Simulation summary

* C<sub>14</sub>H<sub>10</sub>N<sub>6</sub> (space group P-1, No. 2): r2SCAN+rVV10 energy of formation 0.1 eV per atom
* titanium iridium germanide (TiIrGe) (space group P-6m2, No. 187): DFT-r2SCAN log moment slope with log volume 1.74, hydrostatic bulk modulus 202 GPa
* Al<sub>2</sub>Te<sub>2</sub>BrCl (space group Cm, No. 8): r2SCAN+rVV10 elastic constant (C46) 1.4 GPa
* ScAlCl6 (space group C2): DFT-HSE06 theoretical band gap 5.2 eV
* C<sub>7</sub>H<sub>8</sub>CuN<sub>4</sub>S<sub>2</sub> (space group P-1, No. 2): r2SCAN+rVV10 energy above hull 217 meV/atom, cohesive energy 4.65 eV/atom, density 1.95 g/cm³
* Y<sub>4</sub>PTeSe<sub>2</sub> (space group P2/m, No. 10): r2SCAN+rVV10 unscreened plasma energy of free electrons 3.74 eV, least unscreened plasma energy over polarisations 2.94 eV, lowest plasmon 2.13 eV, width of clear window above plasmon 0.00 eV, plasmonic quality −ε1/ε2 at 633 nm 0.40, sunlight absorbed by an opaque piece 51 %
* tantalum niobium silicide (TaNbSi<sub>4</sub>) (space group C2/m, No. 12): DFT-r2SCAN states at Fermi level with spin-orbit coupling 0.27 per eV per atom, cohesive energy with spin-orbit coupling 5.81 eV/atom
* Ca(ClO4)2·4H2O (space group P-1): r2SCAN+rVV10 electron density of states mass 0.58 m_e, effective density of conduction states at 300 K 1.1e+19 per cm³, distance to the next conduction band 0.77 eV, hole mass 30 m_e, hole density of states mass 15 m_e, effective density of valence states at 300 K 1.4e+21 per cm³
* RbTl<sub>2</sub>SbO<sub>4</sub> (space group Cm, No. 8): DFT-r2SCAN energy of formation -1.3 eV per atom
* lanthanum germanide (LaGe) (space group Cmcm, No. 63): DFT-r2SCAN states at the Fermi level per eV per atom of its element (La 5d) 0.85, states at the Fermi level per eV per atom of its element (La 4f) 0.076, states at the Fermi level per eV per atom of its element (Ge 4s) 0.012, states at the Fermi level per eV per atom of its element (Ge 4p) 0.23
* Rb2ReBr5Cl (space group I4mm): r2SCAN+rVV10 volume 31 Å³ per atom
* BaYPd2As2 (space group P-3m1): DFT-r2SCAN field gradient Vzz (As) -10.8 ×10²¹ V/m², field gradient's asymmetry (As) 0.00, quadrupole coupling size (As) 81.0 MHz, highest NQR line (As) 40.5 MHz